crystal & space group & method & result \\
\hline
LaAu6Al & P4/mmm & r2SCAN meta-GGA & principal EFG component V_zz at the La site 6.54 ×10²¹ V/m²; electric field gradient asymmetry η at the lanthanum nucleus 0.00; La quadrupolar coupling constant C_Q (absolute value) 32.6 MHz; position of the highest-frequency peak in the lanthanum NQR spectrum 6.98 MHz; principal EFG component V_zz at the Al site 0.14 ×10²¹ V/m²; electric field gradient asymmetry η at the aluminum nucleus 0.00 \\
Mo2FePt & P4/mmm, tetragonal & r2SCAN meta-GGA & first-neighbor distance r(Mo–Fe) 2.62 angstrom; Pt–Pt nearest-neighbor distance 2.72 angstrom \\
V3Pd5 & Cmmm & r2SCAN meta-GGA & magnetization M 0.00 μB per atom \\
Ni2RuIr2 & Immm & r2SCAN meta-GGA & magnitude of the Ni spin magnetic moment with spin-orbit coupling 0.49 Bohr magnetons; magnitude of the Ir spin magnetic moment with spin-orbit coupling 0.15 Bohr magnetons; net spin moment μ_S from a spin-orbit calculation 1.19 μB per formula unit \\
HfZr2NiAg2Al3 & Amm2, orthorhombic & r2SCAN meta-GGA & first-neighbor distance r(Ni–Al) 2.57 angstrom; first-neighbor distance r(Hf–Ni) 2.60 angstrom; first-neighbor distance r(Ag–Al) 2.62 angstrom; first-neighbor distance r(Zr–Ni) 2.65 angstrom \\
C18H12BrN5O & P-1, triclinic & r²SCAN+rVV10 & V/N 10.4 Å3/atom \\
Bi2AlTe2BrCl4 & C2/c, monoclinic & r²SCAN+rVV10 shifted to the HSE06 gap & refractive index at 589 nm nearly parallel to a* 2.69; RI at 589 nm (5° from the c axis) 3.11; b-axis refractive index at 589 nm 3.41 \\
MgTa3S6 & P6322, hexagonal & r2SCAN meta-GGA & colour parameter L* 63; CIELAB a* 2; b* -7; chroma C* 7 \\
Zr2Pt9Al & P4/mmm & r2SCAN meta-GGA & ρλ product along the least favorable axis 34.5 ×10⁻¹⁶ Ω m² \\
YCu3Rh4O12 & Im-3, cubic & r2SCAN meta-GGA & B/G 2.85; longitudinal speed of sound 6.96 km s⁻¹; transverse elastic wave velocity v_t 3.40 km s⁻¹; Debye sound velocity v_D 3.82 km s⁻¹; θ_Debye 526 K; minimum phonon thermal conductivity 1.6 W/m·K \\
BaNbF6 & R-3m & r2SCAN meta-GGA & spin splitting between the valence band edges 5.20 eV; absolute difference between majority- and minority-spin CBM energies 0.46 eV \\
Na2HPO4·H2O & P-1, triclinic & HSE06 hybrid DFT & computed smallest valence-to-conduction band separation at the same k-point 6.83 eV; computed E_g^SOC 6.83 eV \\